First-principles data

## TiAg$_{4}$ (Immm)
PBEsol results
remark: doubtful: it relaxed to a cell whose proportions differ from the given one's by over 8%
volume: 16.4 Å³ per atom

## ThIrAl(10$\bar{1}$0) (P$\bar{6}$2m), 6.2 Å film
r2SCAN+D3(BJ) results
work function: 2.72 eV

## Zr$_{4}$CoNi$_{3}$Si$_{4}$ (Pm)
r2SCAN results
density: 6.662 g/cm³
mean distance to the nearest neighbour: 2.463 Å
lattice constant a: 6.470 Å
lattice constant b: 3.800 Å
lattice constant c: 7.220 Å
β of the conventional cell: 90.10 °

## HfZr$_{5}$N$_{5}$(100) (C2/m), 4.8 Å film
r2SCAN results
work function: 2.93 eV

## BaPt2GeBi (P21/m), (100) surface, 4.8 Å film
r2SCAN+SOC results
work function: 2.99 eV

## FrMnBr$_{3}$(10$\bar{1}$0) (P6$_{3}$/mmc), 6.6 Å film
HSE12s results
remark: not the ground state
ionization potential: 6.17 eV

## Ba$_{2}$YS$_{3}$(010) (C2/m), 18.9 Å film
r2SCAN+rVV10+SOC results
remark: doubtful: it includes the strain energy of another functional's geometry
surface energy: 1.08 J/m²

## Mn$_{3}$Fe$_{4}$ (I4/mmm)
r2SCAN+rVV10 results
density of states within about 0.2 eV of the Fermi level: 0.720 states/eV per atom
spin polarisation near the Fermi level: 37.03 %
largest spin moment on one atom: 2.754 μB